DD-RSH-CAM predicts that monoclinic HgGa2Se2 (C2/m) has a calculated VBM–CBM gap of 1.9 eV.
r2SCAN meta-GGA predicts that monoclinic Ca2AlGaTa2O10 (C2) has an average high-frequency dielectric constant of 3.775 and an isotropically averaged refractive index n(λ → ∞) of 1.943.
DFT (PBEsol) gives K3NaMo2O8 (P-3m1) (remark: doubtful) a harmonic mean of the directional hole effective masses of 4.367 m0.
SevenNet-l3i5 (machine-learned potential) predicts that CuHfAs2 (R-3m) (remark: doubtful: it relaxed to a cell whose proportions differ from the given one's by over 8%) has a bulk modulus B_0 of 103 GPa.